Computed values

Compound  Theory  Remark  Result  experiment
hexagonal Si3N4 (10-10) on a SnSe (010) (Cmcm) substrate  r2SCAN+rVV10 with HSE06 band edges  -  valence band step from SnSe to Si3N4 -1.41 eV; conduction band step from SnSe to Si3N4 3.89 eV  -
tetragonal CuAlSe2 (110) on a tetragonal AlInP2 (112) [zincblende (110)] substrate, coincidence cell 2  r2SCAN+rVV10 with HSE06 band edges  not checked against measurements  valence band step from AlInP2 to CuAlSe2 -0.02 eV; conduction band step from AlInP2 to CuAlSe2 0.10 eV  -
orthorhombic Au2O3 (100) on a rhombohedral YOF (0001) substrate  r2SCAN+rVV10 with HSE06 band edges  -  valence band step from YOF to Au2O3 0.09 eV; conduction band step from YOF to Au2O3 -4.07 eV  -
hexagonal CaAgAs (10-10) on a zircon-type GdVO4 (100) substrate  r2SCAN+rVV10 with HSE06 band edges  4f levels left out  valence band step from GdVO4 to CaAgAs 4.25 eV  -
tetragonal AgGaSe2 (101) on a tetragonal CdGeAs2 (101) substrate, coincidence cell 2  r2SCAN+rVV10 with dielectric-dependent hybrid r2SCAN band edges  this method missed its lab check  valence band step from CdGeAs2 to AgGaSe2 -1.10 eV; conduction band step from CdGeAs2 to AgGaSe2 0.05 eV  -
cubic RbAu (110) on an orthorhombic ZnGeN2 (010) substrate  r2SCAN+rVV10 with HSE06 band edges  -  valence band step from ZnGeN2 to RbAu 1.67 eV; conduction band step from ZnGeN2 to RbAu -1.41 eV  -
tetragonal CuInSe2 (110) on a cubic Ge (110) substrate  r2SCAN+rVV10 with HSE06 band edges  -  valence band step from Ge to CuInSe2 -0.81 eV  the interface of Ge with CuInSe2: valence band offset 0.48 eV (Ge's edge is the higher, amorphous Ge on fractured CuInSe2, staggered gaps, photoemission)
cubic CuBr (110) on a tetragonal Ga2AsP (100) [zincblende (110)] substrate, coincidence cell 3  r2SCAN+rVV10  this method missed its lab check  valence band step from Ga2AsP to CuBr 0.30 eV; conduction band step from Ga2AsP to CuBr -0.23 eV  -